Computed values

## monoclinic HfO2 in P21/c, Mo interstitial defect (Mo(i)), spin state with total moment 1 μB for defect charge +3 and 2 μB for defect charge +2, metastable form of the defect at charge +3
DFT-r2SCAN results
remark: the host also self-traps holes; such barriers missed their lab check, and real ones can be far lower
classical thermal barrier for hole capture from the 1D configuration-coordinate model, starting charge state +2: 0.29 eV
Marcus-theory energy barrier to hole capture, initial charge +2: 0.27 eV

## β-Si3N4 in P63/m, Fe interstitial defect (Fe(i)), spin state with total moment 2 μB for defect charge 0 and 3 μB for defect charge -1, metastable form of the defect at charge -1
DFT-HSE06 results
remark: the carrier changes its orbital on the way; from an extrapolated curve; such barriers missed their lab check, and real ones can be far lower
Eb,n (classical, CC diagram, q = 0 before capture): 0.23 eV
Marcus activation energy for electron capture by the defect in charge state 0: 0.16 eV
Marcus-theory energy barrier to hole capture, initial charge -1: 1.79 eV